Relaxed structures from a DFT study of these cases:
- a C vacancy with added 4 H near the interface of SiO2 on the polar faces of 4H-SiC
- a C vacancy near the interface of SiO2 on the polar faces of 4H-SiC

They can include metastable forms and reference structures, such as a clean host or a free molecule. Learned potentials proposed many of the starting structures, and made any amorphous part.

A periodic cell (C90H12O63Si120, charge +1, net moment 1 μB), relaxed in r2SCAN:
285
Lattice="11.0972 0 0 -0.4268 11.089 0 -0.8096 0.6209 25.9901" pbc="T T T"
C 4.067 4.634 0.488
C 4.933 1.634 0.627
C 3.177 7.623 0.607
C 10.856 0.106 0.739
C 7.967 1.036 0.711
C 1.891 2.379 0.736
C 0.977 5.299 0.707
C 6.166 6.861 0.677
C 8.284 9.021 0.681
C 2.322 10.556 0.733
C 10.019 3.047 0.763
C 7.039 3.887 0.753
C 9.19 6.064 0.793
C 0.189 8.285 0.781
C 5.309 9.812 0.761
Si 2.76 5.852 1.145
Si 3.63 2.897 1.209
Si 7.04 10.316 1.241
Si 6.601 2.172 1.317
Si 5.745 5.129 1.268
Si 7.86 7.317 1.329
Si 4.884 8.081 1.306
Si 1.901 8.815 1.316
Si 4.037 11.039 1.333
Si 1.464 0.657 1.351
Si 0.61 3.576 1.356
Si 8.744 4.316 1.362
Si -0.219 6.582 1.412
Si 9.989 9.495 1.353
Si 9.641 1.359 1.466
C 3.624 2.898 3.14
C 2.756 5.843 3.105
C 1.474 0.665 3.236
C 6.604 2.149 3.209
C 0.624 3.607 3.239
C 8.744 4.358 3.237
C 5.736 5.111 3.173
C 7.883 7.316 3.217
C 4.886 8.067 3.194
C 1.909 8.802 3.209
C 10.007 9.517 3.24
C 7.042 10.306 3.167
C 4.04 11.031 3.217
C 9.613 1.383 3.304
C -0.215 6.57 3.271
Si 6.179 0.424 3.824
Si 3.189 1.176 3.824
Si 8.314 2.633 3.849
Si 5.317 3.387 3.807
Si 2.343 4.128 3.79
Si 7.445 5.591 3.831
Si 4.455 6.338 3.8
Si 1.502 7.07 3.828
Si 6.598 8.566 3.811
Si 3.611 9.298 3.832
Si 0.22 1.893 3.893
Si 10.452 4.842 3.868
Si 9.588 7.802 3.868
Si 0.626 10.024 3.857
Si 8.733 10.747 3.871
C 6.179 0.414 5.722
C 3.19 1.171 5.733
C 8.323 2.636 5.728
C 5.322 3.382 5.713
C 2.343 4.132 5.706
C 7.449 5.593 5.732
C 4.46 6.339 5.715
C 1.498 7.073 5.732
C 6.595 8.559 5.719
C 3.611 9.29 5.728
C 0.215 1.897 5.776
C 10.452 4.85 5.755
C 9.59 7.806 5.758
C 0.628 10.029 5.761
C 8.731 10.754 5.761
Si 6.617 2.145 6.304
Si 3.61 2.903 6.333
Si 5.736 5.109 6.343
Si 7.871 7.324 6.347
Si 4.038 11.008 6.332
Si 1.491 0.667 6.386
Si 9.595 1.396 6.353
Si 0.647 3.629 6.363
Si 8.739 4.362 6.35
Si 2.767 5.845 6.363
Si -0.21 6.578 6.356
Si 4.889 8.063 6.352
Si 1.912 8.795 6.37
Si 10.017 9.531 6.382
Si 7.02 10.271 6.363
C 9.597 1.396 8.238
C 6.631 2.14 8.178
C 3.611 2.902 8.234
C 8.742 4.359 8.24
C 5.733 5.109 8.244
C -0.208 6.583 8.241
C 7.866 7.33 8.233
C 4.033 11.001 8.228
C 1.489 0.672 8.293
C 0.654 3.628 8.255
C 2.763 5.843 8.272
C 4.889 8.066 8.262
C 1.911 8.797 8.27
C 10.016 9.539 8.277
C 7.017 10.274 8.269
Si 4.912 1.655 8.702
Si 7.897 0.913 8.832
Si 10.048 3.111 8.842
Si 7.007 3.858 8.818
Si 9.169 6.115 8.822
Si 1.927 2.404 8.916
Si 4.034 4.611 8.909
Si 1.057 5.35 8.904
Si 6.166 6.834 8.883
Si 3.188 7.567 8.91
Si 0.202 8.302 8.895
Si 8.302 9.042 8.891
Si 5.304 9.791 8.905
Si 2.338 10.52 8.908
Si -0.656 11.269 8.902
H 5.07 1.633 10.153
C 10.046 3.099 10.716
C 7.018 3.896 10.687
C 9.168 6.127 10.681
C 7.887 0.867 10.777
C 1.919 2.416 10.839
C 4.019 4.64 10.83
C 1.045 5.349 10.824
C 6.162 6.846 10.792
C 3.182 7.578 10.828
C 0.182 8.294 10.793
C 8.301 9.029 10.796
C 5.296 9.809 10.835
C 2.295 10.492 10.807
C -0.689 11.286 10.807
H 6.705 0.983 10.863
Si 8.76 4.381 11.127
Si 1.47 0.677 11.424
Si 5.753 5.123 11.405
Si -0.26 6.57 11.407
Si 7.884 7.291 11.4
Si 1.872 8.784 11.434
Si 10.013 9.544 11.408
H 4.152 1.296 11.495
Si 9.594 1.453 11.49
Si 0.604 3.632 11.47
Si 2.747 5.864 11.471
Si 4.884 8.062 11.481
Si 7.029 10.207 11.467
H 5.104 2.573 11.564
Si 3.527 3.004 11.639
Si 3.939 10.883 11.621
Si 6.648 2.408 11.694
C 8.737 4.333 12.858
C 1.483 0.68 13.283
C 5.811 5.076 13.296
C -0.288 6.543 13.31
C 7.898 7.272 13.298
C 1.871 8.795 13.316
C 10.014 9.562 13.278
C 7.021 10.277 13.342
C 0.561 3.632 13.426
C 2.772 5.862 13.384
C 4.912 8.05 13.426
C 9.584 1.456 13.452
C 6.666 2.192 13.544
C 4.007 10.933 13.512
C 3.56 2.944 13.575
Si 7.641 5.446 13.83
Si 10.204 4.812 13.875
Si 1.411 7.078 13.927
Si 9.593 7.821 13.871
Si 0.615 10.046 13.912
Si 6.169 0.402 14.024
Si 3.154 1.14 14.026
Si 0.233 1.877 14.014
Si 8.399 2.902 13.983
Si 4.541 6.299 13.954
Si 6.655 8.516 13.989
Si 8.733 10.774 13.957
Si 5.34 3.436 14.061
Si 2.219 4.216 14.111
Si 3.542 9.185 14.104
C 8.759 4.45 15.192
H 1.247 7.146 15.374
O 9.53 7.953 15.5
O 6.065 0.39 15.633
O 2.939 1.021 15.649
O 4.769 6.177 15.583
O 6.979 8.562 15.616
O 0.653 10.218 15.556
O 8.724 10.518 15.585
O 0.421 1.666 15.671
O 5.526 3.664 15.675
O 1.922 4.517 15.709
O 3.295 8.893 15.701
Si 8.475 9.008 16.164
Si 1.507 0.545 16.266
H 8.753 4.51 16.277
Si 5.158 4.954 16.591
H 10.409 1.815 17.134
Si 6.221 0.73 17.195
Si 2.349 5.137 17.157
O 2.39 6.751 17.164
Si 3.055 8.232 17.18
O 7.451 1.768 17.324
O 3.838 4.58 17.438
O 6.234 5.338 17.721
O 8.729 8.956 17.729
O 4.883 1.452 17.769
O 4.528 8.157 17.826
O 6.069 10.39 17.917
O 1.194 11.512 17.862
O 10.014 1.553 17.976
O 2.083 9.124 18.111
Si 8.594 2.162 18.402
O 1.459 4.556 18.371
O 8.691 3.786 18.518
O 8.931 6.484 18.718
Si 5.555 9.052 18.685
Si 8.372 7.987 18.974
Si 1.457 10.34 18.983
O 6.76 8.059 19.093
Si 4.552 2.211 19.17
O 2.988 2.592 19.294
Si 5.872 5.046 19.32
O 5.484 3.484 19.424
Si 8.696 5.077 19.503
Si 1.87 3.678 19.69
O 0.036 10.022 19.662
O 8.144 1.455 19.786
H 4.818 5.921 19.823
O 4.803 9.539 20.012
O 0.527 2.961 20.24
O 7.231 5.225 20.181
O 2.476 10.692 20.21
O 4.967 1.155 20.311
O 9.031 8.592 20.303
O 9.817 4.863 20.636
Si 4.034 10.766 20.704
Si 10.074 9.701 20.839
O 2.429 4.639 20.897
Si 8.653 1.174 21.29
Si -0.523 3.598 21.316
O 9.241 10.998 21.327
O 9.494 2.49 21.74
O 1.05 6.706 21.744
O -0.231 9.04 22.086
O 7.336 0.932 22.215
Si 1.643 5.256 22.182
O 4.504 10.667 22.25
O 0.399 4.231 22.513
Si 0.194 7.643 22.751
Si 5.617 11.523 23.078
O 9.964 6.8 23.187
O 2.527 5.532 23.51
O 5.227 1.579 23.838
O 1.141 7.916 24.043
O 8.834 4.462 24.083
O 4.094 3.703 24.201
O 3.942 8.177 24.25
O 2.62 1.582 24.346
O 9.78 2.034 24.302
O 5.088 5.985 24.295
O 6.685 8.244 24.255
O 2.396 10.113 24.314
O 8.711 10.375 24.311
O 6.161 10.651 24.312
O 0.003 11.228 24.31
Si 9.593 5.878 24.453
Si 3.682 5.181 24.592
Si 4.068 2.209 24.735
Si 2.448 8.558 24.746
Si 5.329 7.51 24.796
Si 7.323 9.665 24.817
Si 1.503 11.314 24.878
Si 9.639 11.623 24.863
Si 8.806 3.121 25.023
O 7.457 2.135 25.304
O -0.091 5.661 25.268
O 8.555 6.77 25.337
H 0.999 3.011 25.63
H 6.261 4.498 25.648
H -0.642 8.858 25.676
H 4.465 10.442 25.659

A periodic cell (C90H12O63Si120, charge +2), relaxed in r2SCAN:
285
Lattice="11.0972 0 0 -0.4268 11.089 0 -0.8096 0.6209 25.9901" pbc="T T T"
C 4.07 4.626 0.484
C 4.934 1.625 0.617
C 3.181 7.614 0.597
C 10.855 0.097 0.731
C 7.966 1.025 0.702
C 1.89 2.371 0.725
C 7.039 3.877 0.745
C 0.977 5.291 0.696
C 6.168 6.852 0.67
C 8.285 9.01 0.675
C 2.323 10.546 0.722
C 10.015 3.038 0.755
C 9.189 6.053 0.789
C 0.189 8.276 0.772
C 5.31 9.801 0.753
Si 2.761 5.846 1.127
Si 3.631 2.889 1.191
Si 7.042 10.305 1.228
Si 1.463 0.647 1.332
Si 6.601 2.161 1.302
Si 0.606 3.567 1.338
Si 5.747 5.121 1.256
Si 7.86 7.307 1.321
Si 4.887 8.07 1.295
Si 1.903 8.804 1.3
Si 9.988 9.485 1.34
Si 4.039 11.029 1.316
Si 8.742 4.304 1.353
Si -0.219 6.574 1.401
Si 9.639 1.349 1.454
C 3.624 2.889 3.128
C 2.756 5.838 3.092
C 1.472 0.653 3.223
C 6.604 2.137 3.2
C 0.618 3.599 3.227
C 8.738 4.346 3.235
C 5.738 5.103 3.165
C 7.882 7.305 3.215
C 4.888 8.055 3.188
C 1.91 8.791 3.198
C 10.005 9.507 3.232
C 7.043 10.295 3.161
C 4.043 11.018 3.204
C 9.607 1.373 3.298
C -0.216 6.562 3.264
Si 6.182 0.412 3.811
Si 3.192 1.162 3.793
Si 8.309 2.621 3.846
Si 5.323 3.378 3.785
Si 2.34 4.125 3.759
Si 10.444 4.837 3.849
Si 7.443 5.582 3.826
Si 4.455 6.327 3.787
Si 1.502 7.061 3.816
Si 6.599 8.557 3.805
Si 3.613 9.285 3.816
Si 0.624 10.008 3.832
Si 0.214 1.882 3.869
Si 9.586 7.792 3.859
Si 8.732 10.737 3.863
C 6.183 0.401 5.714
C 3.193 1.157 5.707
C 8.315 2.622 5.738
C 5.333 3.373 5.696
C 2.335 4.131 5.675
C 10.433 4.85 5.744
C 7.445 5.583 5.735
C 4.46 6.325 5.71
C 1.496 7.064 5.729
C 6.598 8.552 5.72
C 3.613 9.275 5.718
C 0.626 10.005 5.742
C 0.208 1.885 5.762
C 9.589 7.797 5.756
C 8.733 10.744 5.759
Si 3.619 2.905 6.25
Si 1.488 0.635 6.312
Si 6.609 2.124 6.312
Si 0.627 3.636 6.296
Si 5.736 5.098 6.339
Si 7.871 7.315 6.346
Si 4.894 8.048 6.343
Si 4.048 10.989 6.31
Si 9.585 1.382 6.359
Si 8.725 4.349 6.355
Si 2.767 5.839 6.351
Si -0.213 6.575 6.352
Si 1.919 8.784 6.361
Si 10.014 9.519 6.376
Si 7.025 10.264 6.368
C 6.601 2.116 8.207
C 3.604 2.91 8.154
C 0.628 3.637 8.22
C -0.207 6.574 8.243
C 7.87 7.319 8.235
C 4.049 10.979 8.207
C 1.488 0.636 8.253
C 9.586 1.383 8.253
C 8.73 4.341 8.255
C 5.727 5.087 8.25
C 2.762 5.836 8.271
C 4.896 8.044 8.255
C 1.92 8.796 8.273
C 10.025 9.53 8.275
C 7.028 10.269 8.281
Si 1.895 2.38 8.503
Si 4.868 1.636 8.682
Si 6.988 3.829 8.838
Si 9.167 6.103 8.828
Si 7.878 0.906 8.904
Si 10.035 3.094 8.851
Si 4.027 4.61 8.911
Si 1.061 5.355 8.907
Si 6.175 6.813 8.887
Si 3.199 7.563 8.91
Si 0.211 8.299 8.896
Si 8.311 9.033 8.899
Si 5.327 9.759 8.898
Si 2.375 10.515 8.893
Si -0.662 11.255 8.904
H 4.667 1.712 10.119
H 2.423 2.734 10.119
C 10.082 3.091 10.725
C 6.951 3.778 10.715
C 9.167 6.102 10.684
C 7.913 0.904 10.839
C 1.055 5.352 10.829
C 6.191 6.793 10.795
C 3.204 7.586 10.829
C 0.222 8.308 10.795
C 8.332 9.034 10.802
C 5.362 9.707 10.819
C 2.417 10.576 10.806
C -0.607 11.282 10.806
C 4.015 4.662 10.855
C 1.993 2.454 11.102
Si 8.741 4.338 11.128
H 5.507 0.947 11.441
Si 5.773 5.079 11.426
Si -0.254 6.572 11.415
Si 7.899 7.289 11.405
Si 1.922 8.81 11.441
Si 10.044 9.544 11.415
Si 1.532 0.666 11.467
Si 9.639 1.42 11.482
Si 0.589 3.676 11.54
Si 2.748 5.892 11.487
Si 4.927 8.007 11.483
Si 7.06 10.246 11.461
Si 6.764 2.147 11.616
H 4.825 2.404 11.646
Si 4.108 10.803 11.609
Si 3.576 3.151 11.853
C 8.738 4.329 12.855
C 1.501 0.687 13.313
C 5.815 5.072 13.31
C -0.281 6.547 13.317
C 7.909 7.269 13.3
C 1.888 8.814 13.314
C 10.031 9.566 13.283
C 7.034 10.273 13.348
C 2.773 5.874 13.404
C 4.926 8.049 13.428
C 9.605 1.452 13.462
C 6.642 2.17 13.498
C 0.556 3.649 13.471
C 4.033 10.967 13.48
C 3.564 2.995 13.729
Si 7.641 5.443 13.83
Si 10.192 4.818 13.895
Si 1.416 7.097 13.937
Si 9.599 7.825 13.877
Si 0.623 10.051 13.933
Si 6.195 0.401 14.046
Si 0.24 1.883 14.045
Si 8.394 2.889 13.961
Si 4.553 6.302 13.973
Si 6.672 8.518 13.994
Si 8.744 10.772 13.966
Si 3.17 1.148 14.063
Si 5.382 3.44 14.11
Si 3.557 9.194 14.099
Si 2.199 4.254 14.19
C 8.735 4.439 15.188
H 1.254 7.194 15.382
O 9.538 7.952 15.504
O 6.057 0.393 15.646
O 4.785 6.176 15.594
O 6.991 8.559 15.619
O 0.649 10.214 15.574
O 8.736 10.515 15.591
O 2.97 0.966 15.675
O 0.461 1.676 15.691
O 5.629 3.685 15.71
O 3.315 8.919 15.693
O 1.845 4.582 15.757
Si 8.484 9.005 16.177
Si 1.521 0.533 16.293
H 8.717 4.488 16.273
Si 5.18 4.962 16.615
Si 6.241 0.738 17.211
H 10.455 1.871 17.188
Si 2.353 5.169 17.195
O 2.423 6.78 17.175
Si 3.084 8.261 17.184
O 7.477 1.769 17.314
O 3.834 4.558 17.403
O 8.739 8.953 17.738
O 4.906 1.462 17.785
O 6.222 5.375 17.76
O 4.561 8.18 17.809
O 1.623 0.434 17.886
O 6.101 10.401 17.927
O 10.031 1.568 18
O 2.115 9.155 18.111
Si 8.603 2.169 18.411
O 1.483 4.599 18.421
O 8.685 3.794 18.521
O 8.935 6.484 18.722
Si 5.577 9.066 18.694
Si 8.382 7.986 18.987
Si 1.468 10.346 19.003
O 6.771 8.067 19.112
Si 4.564 2.22 19.187
O 3 2.601 19.297
O 5.49 3.498 19.436
Si 5.877 5.062 19.359
Si 8.702 5.08 19.513
Si 1.889 3.685 19.718
O 0.046 10.009 19.665
O 8.14 1.456 19.786
H 4.818 5.927 19.871
O 4.802 9.551 20.006
O 7.243 5.232 20.206
O 2.478 10.7 20.233
O 4.971 1.164 20.329
O 0.543 2.963 20.253
O 9.043 8.587 20.315
O 9.831 4.863 20.636
Si 4.039 10.772 20.714
Si 10.083 9.701 20.845
O 2.451 4.629 20.934
Si 8.659 1.174 21.288
Si -0.515 3.598 21.321
O 9.251 11.001 21.322
O 9.497 2.491 21.737
O 1.052 6.702 21.748
O -0.224 9.044 22.095
O 7.347 0.926 22.219
Si 1.643 5.256 22.199
O 4.516 10.658 22.256
O 0.398 4.232 22.526
Si 0.193 7.641 22.75
Si 5.627 11.519 23.078
O 9.959 6.8 23.183
O 2.519 5.542 23.529
O 5.235 1.577 23.833
O 1.135 7.91 24.048
O 8.828 4.455 24.076
O 4.086 3.697 24.191
O 3.945 8.166 24.242
O 6.688 8.236 24.245
O 2.621 1.573 24.336
O 9.78 2.026 24.295
O 5.095 5.973 24.293
O 2.401 10.104 24.304
O 8.715 10.362 24.305
O 6.166 10.649 24.318
O 0.004 11.22 24.302
Si 9.588 5.872 24.442
Si 3.685 5.176 24.587
Si 4.069 2.203 24.72
Si 2.45 8.549 24.733
Si 5.333 7.502 24.785
Si 7.326 9.655 24.808
Si 1.505 11.304 24.863
Si 9.639 11.613 24.85
Si 8.803 3.113 25.011
O 7.457 2.124 25.297
O -0.096 5.649 25.261
O 8.552 6.76 25.334
H 0.999 3.004 25.619
H 6.262 4.491 25.64
H 4.469 10.428 25.65
H -0.644 8.848 25.667

A periodic cell (C90H12O63Si120, charge +3, net moment 1 μB), relaxed in r2SCAN:
285
Lattice="11.0972 0 0 -0.4268 11.089 0 -0.8096 0.6209 25.9901" pbc="T T T"
C 4.064 4.635 0.485
C 4.936 1.635 0.624
C 3.186 7.627 0.599
C 10.865 0.106 0.731
C 7.973 1.036 0.698
C 1.895 2.382 0.729
C 10.018 3.039 0.75
C 7.036 3.883 0.744
C 0.964 5.282 0.677
C 6.182 6.858 0.672
C 8.298 9.023 0.675
C 2.33 10.561 0.727
C 9.211 6.043 0.757
C 0.204 8.289 0.773
C 5.316 9.813 0.755
Si 2.772 5.872 1.149
Si 3.633 2.901 1.208
Si 7.042 10.32 1.236
Si 1.469 0.659 1.347
Si 6.597 2.169 1.313
Si 5.745 5.132 1.268
Si 7.861 7.342 1.336
Si 4.893 8.088 1.306
Si 1.917 8.829 1.316
Si 4.042 11.044 1.33
Si 0.6 3.562 1.358
Si 8.742 4.299 1.357
Si -0.207 6.617 1.428
Si 9.995 9.506 1.353
Si 9.644 1.353 1.463
C 3.629 2.899 3.137
C 2.759 5.848 3.101
C 1.482 0.667 3.232
C 6.611 2.148 3.204
C 0.627 3.609 3.233
C 8.749 4.359 3.229
C 5.741 5.111 3.17
C 7.895 7.315 3.213
C 4.894 8.067 3.194
C 1.918 8.806 3.208
C 10.017 9.52 3.238
C 7.052 10.306 3.162
C 4.049 11.032 3.214
C 9.62 1.382 3.299
C -0.208 6.573 3.267
Si 6.187 0.424 3.823
Si 3.196 1.176 3.821
Si 8.321 2.63 3.845
Si 5.322 3.386 3.805
Si 2.348 4.13 3.785
Si 7.449 5.591 3.829
Si 4.462 6.34 3.802
Si 1.515 7.081 3.835
Si 6.603 8.573 3.816
Si 3.621 9.303 3.836
Si 0.225 1.892 3.893
Si 10.457 4.843 3.862
Si 9.594 7.812 3.875
Si 0.635 10.03 3.859
Si 8.74 10.75 3.874
C 6.191 0.414 5.721
C 3.198 1.172 5.727
C 8.334 2.637 5.724
C 5.329 3.381 5.712
C 2.346 4.138 5.694
C 10.46 4.856 5.747
C 7.455 5.595 5.73
C 4.468 6.341 5.719
C 1.507 7.078 5.736
C 6.604 8.565 5.723
C 3.621 9.293 5.732
C 0.221 1.898 5.774
C 9.597 7.809 5.759
C 0.637 10.031 5.761
C 8.74 10.755 5.761
Si 6.629 2.14 6.296
Si 3.608 2.907 6.318
Si 8.751 4.364 6.329
Si 5.742 5.108 6.336
Si 4.051 11.012 6.33
Si 1.5 0.67 6.384
Si 9.603 1.393 6.361
Si 0.654 3.631 6.355
Si 2.773 5.845 6.366
Si -0.202 6.583 6.357
Si 7.877 7.329 6.35
Si 4.899 8.066 6.358
Si 1.922 8.802 6.377
Si 10.026 9.534 6.386
Si 7.032 10.278 6.378
C 9.601 1.39 8.245
C 6.648 2.143 8.179
C 3.6 2.907 8.209
C 0.659 3.635 8.243
C 8.771 4.366 8.232
C -0.198 6.59 8.241
C 7.869 7.333 8.235
C 4.054 11.009 8.23
C 1.501 0.675 8.288
C 5.746 5.103 8.258
C 2.774 5.842 8.28
C 4.9 8.065 8.268
C 1.926 8.806 8.28
C 10.023 9.537 8.277
C 7.029 10.285 8.288
Si 4.906 1.673 8.67
Si 7.056 3.871 8.715
Si 10.068 3.098 8.832
Si 9.179 6.129 8.815
Si 7.906 0.918 8.904
Si 1.918 2.409 8.91
Si 4.03 4.594 8.912
Si 1.06 5.351 8.905
Si 6.173 6.833 8.896
Si 3.199 7.567 8.917
Si 0.213 8.31 8.896
Si 8.31 9.045 8.903
Si 5.321 9.791 8.912
Si 2.36 10.535 8.904
Si -0.641 11.262 8.903
H 4.959 1.818 10.115
H 6.038 3.227 10.17
C 10.029 3.083 10.699
C 9.137 6.092 10.669
C 7.969 0.886 10.84
C 1.834 2.43 10.831
C 6.838 3.729 10.757
C 1.035 5.348 10.821
C 6.155 6.804 10.805
C 3.194 7.559 10.834
C 0.198 8.298 10.791
C 8.302 9.021 10.804
C 5.318 9.795 10.836
C 2.373 10.554 10.811
C -0.633 11.255 10.801
C 4.013 4.557 10.855
Si 8.753 4.332 11.095
Si 1.479 0.679 11.432
Si -0.266 6.566 11.405
Si 7.873 7.284 11.411
Si 1.898 8.792 11.443
Si 10.019 9.534 11.414
H 5.629 1.142 11.508
Si 9.653 1.4 11.476
H 4.061 1.634 11.539
Si 0.56 3.643 11.469
Si 5.705 5.1 11.478
Si 2.732 5.845 11.489
Si 4.892 8.043 11.499
Si 7.047 10.25 11.471
Si 4.013 10.867 11.633
Si 6.845 2.041 11.718
Si 3.384 2.976 11.686
C 8.658 4.305 12.819
C 1.48 0.684 13.286
C 5.784 5.078 13.332
C -0.31 6.537 13.297
C 7.886 7.262 13.3
C 1.866 8.803 13.313
C 10.01 9.557 13.281
C 0.532 3.636 13.418
C 2.753 5.865 13.394
C 4.903 8.051 13.437
C 7.016 10.272 13.355
C 9.59 1.448 13.457
C 4.012 10.969 13.49
C 6.645 2.163 13.564
C 3.524 2.96 13.601
Si 10.167 4.804 13.835
Si 7.612 5.441 13.828
Si 1.391 7.082 13.927
Si 9.579 7.818 13.877
Si 0.605 10.051 13.919
Si 3.139 1.148 14.042
Si 0.225 1.878 14.027
Si 8.38 2.883 13.982
Si 4.519 6.305 13.986
Si 6.652 8.514 14.001
Si 8.731 10.767 13.97
Si 6.172 0.383 14.076
Si 5.324 3.426 14.066
Si 2.182 4.232 14.138
Si 3.532 9.189 14.105
C 8.739 4.442 15.155
H 1.22 7.164 15.372
O 9.522 7.943 15.502
O 4.75 6.173 15.604
O 6.977 8.552 15.622
O 0.641 10.223 15.558
O 8.724 10.508 15.592
O 2.945 0.999 15.657
O 0.438 1.681 15.675
O 5.51 3.653 15.676
O 1.867 4.537 15.721
O 3.288 8.909 15.696
O 5.602 11.43 15.67
H 8.763 4.51 16.24
Si 8.472 8.999 16.179
Si 1.504 0.544 16.28
Si 5.136 4.937 16.605
Si 6.215 0.717 17.228
H 10.43 1.857 17.172
Si 2.324 5.146 17.173
O 2.384 6.76 17.154
Si 3.051 8.241 17.184
O 7.446 1.758 17.313
O 3.805 4.561 17.429
O 6.212 5.32 17.73
O 8.721 8.949 17.741
O 4.878 1.445 17.789
O 4.527 8.166 17.817
O 1.613 0.429 17.871
O 10.007 1.55 17.983
O 6.078 10.387 17.956
O 2.077 9.134 18.105
Si 8.585 2.162 18.397
O 1.443 4.568 18.392
O 8.682 3.787 18.501
O 8.921 6.48 18.716
Si 5.549 9.043 18.704
Si 8.361 7.978 18.986
Si 1.444 10.339 18.989
O 6.75 8.046 19.108
Si 4.537 2.204 19.189
O 2.972 2.585 19.297
Si 5.859 5.04 19.335
O 5.463 3.48 19.445
Si 8.685 5.072 19.496
Si 1.859 3.672 19.698
O 0.017 10.018 19.65
O 8.126 1.463 19.783
H 4.807 5.921 19.832
O 4.78 9.522 20.024
O 7.224 5.215 20.184
O 2.455 10.682 20.224
O 4.947 1.146 20.33
O 0.518 2.955 20.254
O 9.022 8.583 20.316
O 9.805 4.859 20.632
Si 4.014 10.754 20.71
Si 10.06 9.705 20.831
O 2.423 4.626 20.912
Si 8.641 1.176 21.282
Si -0.538 3.597 21.315
O 9.229 11.001 21.324
O 9.477 2.491 21.749
O 1.057 6.711 21.743
O -0.232 9.056 22.083
O 7.329 0.925 22.218
Si 1.63 5.253 22.18
O 4.488 10.653 22.259
O 0.372 4.245 22.522
Si 0.202 7.661 22.731
Si 5.609 11.51 23.066
O 9.964 6.814 23.172
O 2.506 5.525 23.523
O 5.232 1.561 23.852
O 1.142 7.928 24.037
O 8.823 4.464 24.081
O 4.112 3.705 24.203
O 3.956 8.184 24.248
O 2.614 1.597 24.346
O 9.784 2.031 24.299
O 5.09 5.984 24.294
O 6.715 8.221 24.265
O 2.414 10.123 24.314
O 8.721 10.369 24.309
O 6.158 10.631 24.304
O 0.011 11.222 24.306
Si 9.59 5.874 24.406
Si 3.68 5.18 24.576
Si 4.071 2.209 24.723
Si 2.456 8.565 24.726
Si 5.338 7.509 24.782
Si 7.33 9.663 24.801
Si 9.647 11.618 24.847
Si 1.511 11.32 24.865
Si 8.803 3.111 25.008
O 7.455 2.128 25.301
O -0.108 5.721 25.275
O 8.587 6.774 25.347
H 1.003 3.016 25.623
H 6.257 4.493 25.639
H -0.627 8.858 25.668
H 4.473 10.442 25.652
